- Ti$_{3}$RhPtIn$_{3}$ (No. 174): r2SCAN Curie temp. 92 K, magnetic ordering temperature in the mean-field approximation 166 K, Θ$_{CW}$ 131 K, spin-wave bandwidth 317 meV
- BaIrCuZn (No. 160), iridium-193 Mössbauer spectra: r2SCAN Ir Mössbauer isomer shift with respect to iridium metal 0.91 mm/s
- Ba$_{3}$Sr$_{2}$Sb$_{3}$ (No. 193): r2SCAN+rVV10 bulk/shear modulus ratio 1.51, longitudinal sound velocity v$_{L}$ 3.40 km s⁻¹, v$_{t}$ 2.01 km s⁻¹, average elastic wave velocity v$_{m}$ 2.23 km s⁻¹, θ$_{Debye}$ 195 K, κ$_{L}$,min 0.36 W/m·K
- MgScVS4 (Imma): r2SCAN mean Bader basin volume V$_{Bader}$ of Mg 6.5 Å3, mean Bader basin volume V$_{Bader}$ of Sc 10.0 Å3, mean Bader basin volume V$_{Bader}$ of V 10.0 Å3, mean Bader basin volume V$_{Bader}$ of S 29.1 Å3
- Li$_{8}$Sb$_{2}$S (No. 71): r2SCAN modulus of the sulfur nuclear quadrupole coupling e²Qq/h 4.72 MHz, highest pure quadrupole resonance frequency of sulfur 2.40 MHz
- HoCrO$_{4}$ (No. 88): r2SCAN+U (remark: 4f levels left out; 4f moments left out) linear pressure coefficient of E$_{g}$ -2.4 meV/GPa, calculated hydrostatic deformation potential of the gap (dE_g/dlnV) 0.39 eV, calculated dE_g^dir/d ln V 0.29 eV, d ln M/d ln V 0.32, bulk modulus 164 GPa
- Nb2PtAu (I4/mmm): r2SCAN ε′(633 nm) -11, ε″(633 nm) 22
- α-K$_{3}$NiO$_{2}$: r2SCAN avg. spin mag. moment per Ni (own + induced) 1 μB